First-principles data

Task: estimate the DFT-r2SCAN result for tetragonal Nb2 Ni9 Zn1 [P4/mmm, No. 123].
Answer: unscreened Drude ħω_p 2.20 eV, unscreened plasma energy (minimum over polarisation directions) 1.85 eV, ħω of the lowest plasmon 15.82 eV, solar absorptance α<sub>s</sub> (opaque) 35 %, visible light transmittance of a 10 nm film 11 % and spectral width of the hyperbolic regime 0.00 eV

Q: What does DFT-r2SCAN give for tetragonal Ni2 Sc1 Y1 [P4/mmm, No. 123]?
A: The small-sphere absorption in water over the 400–700 nm range is 21 μm²/μm³ and the small-sphere absorption in water over the 700–1350 nm range is 8.2 μm²/μm³.

Task: estimate the DFT-r2SCAN result for orthorhombic Cu1 Ga1 Hf1 Se3 [Cmcm, No. 63].
Answer: calculated density 6.92 g/cm^3

Q: What does DFT-r2SCAN give for monoclinic La6 Pd1 Ru2 [C2/m, No. 12]?
A: The imaginary part of the dielectric constant due to interband transitions at 0.5 eV is 48, the imaginary part of the dielectric constant due to interband transitions at 0.75 eV is 30, the imaginary part of the dielectric constant due to interband transitions at 1 eV is 25, the imaginary part of the dielectric constant due to interband transitions at 1.25 eV is 22, the imaginary part of the dielectric constant due to interband transitions at 1.5 eV is 18 and the imaginary part of the dielectric constant due to interband transitions at 2 eV is 19.

Q: What does DFT-r2SCAN give for tetragonal Al7 Ge4 La2 Ni1 [P-42<sub>1</sub>m, No. 113]?
A: The average volume of lanthanum atoms by Bader partitioning is 22.2 Å³, the average volume of nickel atoms by Bader partitioning is 30.5 Å³, the average volume of aluminum atoms by Bader partitioning is 10.9 Å³ and the average volume of germanium atoms by Bader partitioning is 30.6 Å³.

Q: What does r²SCAN+U give for trigonal O6 Pb1 Pu1 Rh1 [P-31c, No. 163]?
A: The formation energy per atom is -1.73 eV/atom.

Task: estimate the DFT-r2SCAN result for tetragonal Ir1 Ni1 Ta4 [I422, No. 97].
Answer: distance between the nearest nickel and iridium atoms 2.51 angstrom and distance between the nearest tantalum and nickel atoms 2.67 angstrom

Task: estimate the DFT-r2SCAN result for AlTaS4 [P2/m].
Answer: r²SCAN bandgap excluding SOC 0.19 eV